Relaxed structures from a DFT study of Sc on Hf's site next to Sc on Hf's site in HfZrO4 (Pc); polar orthorhombic phase, Hf and Zr in alternate (001) planes

They can include metastable forms, forms that only their symmetry keeps from distorting, and reference structures, such as a clean host or a free molecule. Many lattices were held, and may come from another functional. Learned potentials proposed many of the starting structures, and made any amorphous part.

A supercell with the defect (22 Hf, 96 O, 2 Sc and 24 Zr atoms, charge -1, net moment 1 μB), relaxed in HSE06:
144
Lattice="-5.2731 -10.1022 5.0861 -5.25 5.0511 -10.1482 5.2808 -5.0511 -10.1641" pbc="T T T"
Zr -0.131 -1.18 -17.764
O -1.404 -4.878 -16.489
O -1.382 0.183 -16.476
O -0.708 -2.204 -15.952
Sc -5.002 -9.04 -15.161
Hf -2.444 -6.243 -15.226
Hf 0.202 -3.873 -15.227
Hf -2.432 -1.18 -15.22
O -3.816 -5.23 -13.972
O -1.178 -4.868 -13.971
O -3.805 -0.176 -13.96
O -1.171 0.18 -13.96
O -4.526 -7.917 -13.38
O -1.902 -7.228 -13.43
O -4.546 -2.869 -13.424
O 0.722 -2.865 -13.434
O -1.914 -2.178 -13.421
Zr -2.787 -8.905 -12.686
Zr -5.421 -6.252 -12.681
Zr -0.136 -6.225 -12.695
Zr -2.775 -3.87 -12.691
Zr 2.496 -3.86 -12.684
Zr -0.127 -1.173 -12.681
Zr -2.775 1.19 -12.676
O -4.029 -10.284 -11.394
O -1.398 -9.913 -11.422
O -4.026 -5.233 -11.406
O 1.239 -5.227 -11.418
O -1.392 -4.861 -11.416
O 3.868 -4.888 -11.443
O -4.038 -0.185 -11.407
O -1.415 0.176 -11.409
O -3.325 -7.908 -10.852
O -0.704 -7.234 -10.879
O -3.336 -2.854 -10.874
O 1.982 -2.858 -10.897
O -5.969 -2.195 -10.863
O -0.687 -2.188 -10.865
O -5.96 -7.234 -10.827
O -3.328 2.171 -10.844
Hf -2.444 -11.267 -10.16
Hf 0.202 -8.903 -10.173
Hf 2.843 -6.208 -10.156
Hf 0.224 -3.861 -10.15
Hf -5.063 -8.917 -10.129
Hf -2.434 -6.219 -10.144
Hf -5.072 -3.881 -10.145
Hf -2.441 -1.177 -10.149
Hf -5.073 1.175 -10.14
O -3.805 -10.279 -8.879
O -1.186 -9.906 -8.924
O -3.81 -5.222 -8.886
O 1.45 -5.23 -8.897
O -6.445 -4.873 -8.878
O -1.174 -4.863 -8.896
O 4.066 -4.904 -8.878
O -3.822 -0.188 -8.885
O -6.452 0.174 -8.881
O -1.199 0.185 -8.893
O 0.709 -7.923 -8.354
O 3.346 -7.249 -8.358
O 0.723 -2.868 -8.353
O -1.9 -12.271 -8.339
O -4.55 -7.916 -8.335
O -7.191 -7.222 -8.324
O -1.92 -7.221 -8.337
O -4.55 -2.87 -8.343
O -7.184 -2.18 -8.342
O -1.915 -2.175 -8.349
O -4.56 2.168 -8.333
Zr -0.141 -11.236 -7.686
Zr -2.77 -8.925 -7.577
Zr 2.488 -8.909 -7.609
Zr -5.41 -6.232 -7.602
Zr -0.143 -6.229 -7.611
Zr -8.064 -3.858 -7.573
Zr -2.772 -3.859 -7.607
Zr 2.512 -3.86 -7.619
Zr -5.417 -1.188 -7.601
Zr -0.138 -1.174 -7.62
Zr -2.784 1.185 -7.613
O -1.373 -9.92 -6.359
O 1.201 -10.315 -6.337
O -4.079 -10.229 -6.346
O -9.245 -5.295 -6.332
O -4.029 -5.229 -6.33
O 1.232 -5.234 -6.333
O -6.652 -4.851 -6.323
O -1.398 -4.861 -6.335
O -4.042 -0.177 -6.329
O -1.401 0.188 -6.341
O -0.728 -12.361 -5.826
O -3.34 -7.897 -5.778
O 1.913 -7.916 -5.802
O -5.98 -7.241 -5.794
O -0.712 -7.241 -5.794
O 1.928 -2.858 -5.781
O -8.638 -2.839 -5.8
O -3.346 -2.846 -5.796
O -5.983 -2.198 -5.788
O -0.71 -2.192 -5.8
O -3.345 2.198 -5.79
Hf -5.085 -8.921 -5.061
Hf 0.159 -8.942 -5.079
Hf -7.708 -6.225 -5.069
Hf -2.439 -6.22 -5.067
Hf -5.075 -3.874 -5.066
Hf 0.198 -3.865 -5.072
Hf -2.437 -1.17 -5.07
Sc -2.502 -11.233 -5.014
O -3.868 -10.256 -3.79
O -1.195 -9.906 -3.801
O -9.074 -5.27 -3.769
O -3.818 -5.217 -3.809
O -6.456 -4.872 -3.81
O -1.184 -4.869 -3.812
O -3.826 -0.179 -3.809
O -1.187 0.186 -3.823
O -4.557 -7.903 -3.264
O -7.188 -7.235 -3.255
O -1.927 -7.223 -3.266
O -4.558 -2.867 -3.263
O 0.705 -2.867 -3.262
O -1.923 -2.176 -3.279
O -1.921 -12.272 -3.195
Zr -2.785 -8.926 -2.541
Zr -5.422 -6.229 -2.524
Zr -0.15 -6.24 -2.535
Zr -2.777 -3.857 -2.53
Zr -0.146 -1.163 -2.524
O -4.045 -5.223 -1.255
O -1.415 -4.87 -1.255
O -4.04 -10.284 -1.247
O -1.414 -9.909 -1.244
O -3.355 -7.899 -0.727
O -5.987 -7.235 -0.705
O -3.35 -2.843 -0.721
O -0.717 -2.201 -0.718
Hf -2.45 -11.273 0.015
Hf -5.08 -8.918 0.007
Hf -2.448 -6.234 0.005
O -3.836 -10.263 1.269
O -3.836 -5.221 1.262
O -4.561 -7.899 1.787
